At the rVV10 level, ordered AtBr₀.₅Cl₂.₅ (space group Cm) shows a computed E_gap of 1.00 eV.

According to PBEsol, the (010) surface of ZrTi3N2 (space group Amm2) (10.4 Å film) has a computed E_gap of 0.00 eV.

At the PBEsol+DMFT level, CoWP₂(112̄0) (space group P6₃/mmc) (thickness t = 6.5 Å) shows a computed E_gap of 0.00 eV.

At the HSE12s level, K2CdSnS4 (space group I-42m) shows a computed E_gap of 3.36 eV. As measured, K2CdSnS4 (monoclinic) has a band gap of 2.2 eV.